Computed values

r2SCAN+D4 predicts that Y₂ScC₂ (P3̄m1, No. 164) has a magnetic moment of 0.00 μ_B/atom.
optB88-vdW gives CuSbI (R-3m) a volume per atom of 30.4 Å^3/atom.
DFT (r2SCAN) predicts that Ba₃SiO (P6₃/m, No. 176) (remark: without LO-TO splitting) has a highest Γ-point phonon frequency of 368 cm-1.
r2SCAN+rVV10 predicts that BeAlAsPo (R3m, No. 160) has a magnetic moment of 0.00 μ_B/atom.
hybrid DFT (HSE06) gives SrAgCuSiTe₄ (P3₁, No. 144) a calculated smallest direct gap of 2.02 eV.
r2SCAN+rVV10 gives SrGe₅(P₂Se₆)₃ (Pc, No. 7) a magnetic moment of 0.00 μ_B/atom.
DFT (r2SCAN) gives Au₃Hg (Pmma, No. 51) a density of 16.27 g/cm3, a signed distance to the hull of all other phases (positive above) of 25 meV per atom, an E_coh of 2.64 eV/atom and a density of states at the Fermi energy of 0.28 per eV per atom.
r2SCAN, from the Fermi surface gives PtAg4 (I4/m) a ⟨ωp⟩ of 6.60 eV.
DFT (r2SCAN) gives OsTc₃N₂ (P6₃/mmc, No. 194) a reflectivity at 58.4 nm (TDDFT) of 32.6 %, a reflectivity at 30.4 nm (TDDFT) of 0.58 %, a 1/α at 58.4 nm (TDDFT) of 4.1 nm and a 1/α at 30.4 nm (TDDFT) of 21.8 nm.
phonons alone in r2SCAN, at 300 K gives ZrNb₂ (P3̄m1, No. 164) a mean free path of conduction electrons at 300 K with the r2SCAN meta-GGA of 1.5 nm.
hybrid DFT (HSE06) gives Sc₄Zr₃O₁₂ (R3, No. 146) a calculated energy band gap of 5.72 eV.
anisotropic Eliashberg theory in r2SCAN gives Zr₁₁Al₇ (P3̄1m, No. 162) (spin-orbit: if heavy) an anisotropic Eliashberg Tc (r2SCAN, with any spin-orbit correction) of 3.5 K.
DFT (r2SCAN) predicts that a (105)-oriented surface of BiSc₄Si₂O₄ (I4/mmm, No. 139) has a WF of 3.90 eV.
hybrid DFT (HSE06) predicts that ordered Hg₀.₅Cd₀.₅Te (R3m, No. 160) has a calculated smallest direct gap of 0.54 eV.
DFT (r2SCAN) predicts that TiW3B4 (Pmm2) has a modulus of elasticity in shear of 225 GPa and a Young's modulus of 549 GPa.
r2SCAN+rVV10 gives KMgBO₃ (P2₁3, No. 198) (temperature: 300) a highest principal lattice thermal conductivity (LTC) at 300 K from an r2SCAN phonon BTE calculation of 2.65 W m⁻¹ K⁻¹, an average lattice thermal conductivity κL at 300 K without isotope scattering (Boltzmann transport equation, r2SCAN) of 2.66 W m⁻¹ K⁻¹, a four-phonon scattering rate of heat-carrying phonons normalized to their total rate at 300 K (Boltzmann equation, r2SCAN functional) of 11.0 %, a Λ50 at 300 K (phonon BTE, r2SCAN) of 16.1 nm, a lattice thermal conductivity along the a axis at 300 K from the Boltzmann transport equation with r2SCAN of 2.65 W m⁻¹ K⁻¹ and a lattice thermal conductivity along the b axis at 300 K (BTE, r2SCAN) of 2.65 W m⁻¹ K⁻¹.
Boltzmann equation in the hybrid HSE06 gives Ba₂AlTaO₆ (Fm3̄m, No. 225) (temperature: 300) a directionally averaged HSE06 κL at 300 K of 8.2 W m⁻¹ K⁻¹, a smallest principal value of the HSE06 BTE lattice thermal conductivity tensor at 300 K of 8.16 W m⁻¹ K⁻¹, an anisotropy factor κ_lat(max)/κ_lat(min) at T = 300 K from the BTE with the HSE06 hybrid functional of 1.00, an average phonon linewidth-to-frequency ratio at 300 K from the Boltzmann transport equation with HSE06 of 1.81 % and an off-diagonal share of the lattice thermal conductivity at 300 K in an HSE06 BTE calculation of 4.81 %.
DFT (r2SCAN) predicts that MgCo2O4 (P4122) has a Λ50 at 300 K (phonon BTE, r2SCAN) of 150.3 nm, a four-phonon scattering rate of heat-carrying phonons normalized to their total rate at 300 K (Boltzmann equation, r2SCAN functional) of 3.2 % and a ratio of lattice thermal conductivity to coefficient of linear thermal expansion at 300 K (r2SCAN) of 5.42 MW/m.
r2SCAN+rVV10 predicts that Hf₂Co₂SnTe (P4̄m2, No. 115) has an incompressibility of 152 GPa.
DFT (r2SCAN) gives Hf₃B₂N₂ (R3̄m, No. 166) a volume per atom of 10.9 Å^3/atom.
DFT (r2SCAN) gives SrIrO₃ (R3̄, No. 148) a formation energy per atom of -1.72 eV/atom.
r2SCAN, from the optical spectrum predicts that NaAs (Immm) has an ωp,intra of 5.28 eV.
r2SCAN+rVV10 predicts that Ba4GeSb4 (P-43n) has a formation energy per atom of -1.08 eV/atom.
DFT (r2SCAN) predicts that ScSbO₄ (P2/c, No. 13) has a lattice thermal conductivity along the a axis at 300 K from the Boltzmann transport equation with r2SCAN of 14.97 W m⁻¹ K⁻¹, a lattice thermal conductivity along the b axis at 300 K (BTE, r2SCAN) of 14.57 W m⁻¹ K⁻¹, a phonon thermal conductivity along the c axis at 300 K from r2SCAN Boltzmann transport calculations of 18.03 W m⁻¹ K⁻¹, a Λ50 at 300 K (phonon BTE, r2SCAN) of 58.8 nm, an average lattice thermal conductivity κL at 300 K without isotope scattering (Boltzmann transport equation, r2SCAN) of 15.92 W m⁻¹ K⁻¹ and a four-phonon scattering rate of heat-carrying phonons normalized to their total rate at 300 K (Boltzmann equation, r2SCAN functional) of 2.0 %.
DFT (r2SCAN) predicts that CaO₂ (I4/mmm, No. 139) has a volume per atom of 12.0 Å^3/atom.
the Bethe-Salpeter equation (on r2SCAN's bands) gives Rb₇Na₃Er₄(IO₃)F₂₁ (R3, No. 146) a S1 exciton binding energy (BSE) of 2.152 eV, an exciton singlet–triplet splitting of 981.9 meV, a lowest bright exciton oscillator strength for optimally polarised light of 0.2 per nm³, a total oscillator strength per unit volume of the lowest-energy bright exciton of 0.15 per nm³, an energy spacing from the lowest singlet exciton (S1) to the first nondark one of 0.000 meV and an energy of the first bright exciton relative to the lowest singlet exciton of 0.000 meV.
Boltzmann equation in PET-MAD, on a structure that the potential relaxed and DFT didn't gives Cs2Rb2Mg3Br2Cl8 (Cmce) (temperature: 300) a direction-averaged lattice thermal conductivity at 300 K from the phonon BTE with a machine-learning interatomic potential of 0.42 W m⁻¹ K⁻¹, a lattice thermal conductivity along the most conductive direction at 300 K from the Boltzmann transport equation with a machine-learned potential of 0.49 W m⁻¹ K⁻¹, a lattice thermal conductivity along the least conductive direction at 300 K (BTE, machine-learned potential) of 0.28 W m⁻¹ K⁻¹, a ratio of maximum to minimum directional lattice thermal conductivity at 300 K from the Boltzmann transport equation with a machine learning interatomic potential of 1.76, a MLIP-BTE average κ_lat at 300 K with no isotope scattering of 0.42 W m⁻¹ K⁻¹ and a MLIP-predicted mean relative line width of the phonon modes at 300 K from the Peierls-Boltzmann equation of 7.22 %.
DFT (r2SCAN) gives Re₈RuOs (Amm2, No. 38) an incompressibility of 390 GPa.
hybrid DFT (HSE06) gives SrGe2O5 (Pbam) a calculated energy band gap of 4.17 eV.
DFT (r2SCAN) gives LaCo3O6 (Cmcm) (temperature: 300) a phonon thermal conductivity along the c axis at 300 K from r2SCAN Boltzmann transport calculations of 13.45 W m⁻¹ K⁻¹.
ensemble Monte Carlo (on r2SCAN's valleys corrected by HSE06) predicts that AgMgBe₂AlTe₅ (P1, No. 1) has a (v_peak − vd(2E_peak))/v_peak for electrons of 14 %, a maximum of the electron velocity–field curve of 0.81 10⁷ cm/s, an electric field to reach 90% of the maximum electron drift velocity of 43 kV/cm, an electron mobility parallel to the electric field (Monte Carlo) of 290 cm²/Vs, an average electron energy at 100 kV/cm of 0.147 eV and a mean electron velocity over the first 50 nm of travel (E = 100 kV/cm) of 0.85 10⁷ cm/s.
DFT (r2SCAN) gives SrTa₂Si₄O₁₄ (Pc, No. 7) a formation energy per atom of -3.12 eV/atom.